compound	symmetry	case	functional	result
MnZn4Zr	F-43m	-	r²SCAN	formation energy -0.19 eV per atom
γ-lead(II) orthovanadate	-	-	r²SCAN	net magnetic moment 0.00 μB per atom
AgCuS4SiZn	I-4	face: (0 0 1)	r2SCAN+rVV10	surface energy of the lowest termination of (001) 0.69 J/m²
N36Sb3Tl	P1	-	DD-RSH-CAM with spin-orbit coupling	computed band gap 2.32 eV
As4Ga4TeZn	P-3m1	-	r2SCAN+rVV10	formation energy -0.36 eV per atom
As6GeOsRe2(101) slab	I4/mmm	-	r2SCAN+rVV10	surface energy 1.25 J/m²
RbAl7O2N6	Cmc21	-	r2SCAN+rVV10	volume 11.4 Å³ per atom
O3TaTl	Pm-3m	-	PBEsol	bulk modulus 206 GPa
Ge5Pt3Sm2	Ibam	-	r²SCAN	shear modulus 44 GPa; Young's modulus 117 GPa
FeB-type PtY(100) slab	-	-	PBEsol	surface energy 1.48 J/m²
iron(III) phosphate (FePO4)	P-1	-	r2SCAN+U+rVV10	computed least direct gap 2.97 eV
FGeLiO2	Pbca	-	r2SCAN+rVV10	net magnetic moment 0.00 μB per atom